PdRh2 in No. 139, Ru_Rh, site fraction 1/18
functional: OFR2
remark: doubtful: it includes the strain energy of another functional's geometry
substitution energy: 0.01 eV

rock salt indium arsenide, Ge_As, site fraction 1/16
functional: DFT-PBEsol
electronic DOS in a window of about ±0.4 eV centered on the Fermi energy: 0.537 states/eV per atom

K3TiCl6 in R-3
functional: DFT (LDA)
maximum spin magnetic moment on a single atom: 0.767 μ_B

Pt2Fe, (10-10) film, ≈15 Å thick, Fe → Os substitution at the outermost Fe sites
functional: TM
total magnetic moment per atom: 1.03 Bohr magnetons per atom

Mg8CaSrGe6 in No. 139
functional: DFT-HSE06
remark: doubtful: it includes the strain energy of another functional's geometry
enthalpy of formation: -0.40 eV atom⁻¹

CdZn4Te5 in I-4, (100) surface, 9.7 Å film
functional: WC
CBM depth below vacuum: 3.87 eV

Bi3SbO2S4 in No. 8
functional: DFT-HSE06
median optical excitation energy: 4.428 eV

ZrHfSe3Te in No. 12, neutral Zr_Hf, periodic cell with 36 atoms
functional: HISS
calculated largest spacing between adjacent energy levels near the Fermi level: 0.642 eV
calculated gap between the highest occupied and lowest unoccupied levels: 0.642 eV

Sn4Ir4In2Ca, (001) film, slab thickness of about 14 Å, indexed in the ordered cell, Sn atoms nearest the surface replaced with Si
functional: HSE12
remark: doubtful
work function Φ: 4.94 eV

Cu2Au7 in No. 189, (10-10) face, 13.3 Å thick film
functional: r²SCAN+D3(BJ)
work function Φ: 5.13 eV

WHfMn2O8 in No. 65, (010) face, 10.5 Å thick film
functional: LDA+U
remark: not the ground state
maximum spin magnetic moment on a single atom: 3.813 μ_B

TlNa2As in No. 11, (010) face, 4.5 Å thick film
functional: HISS+SOC
ionization potential (IP): 3.00 eV